In5GaP6 in #6 by DFT (LDA) => distance from phosphorus to the closest atom in its first coordination shell 2.350 Å, longest P bond length in the first coordination shell 2.559 Å
ScYO3 in #161 by PW91 => ΔEf -3.7 eV per atom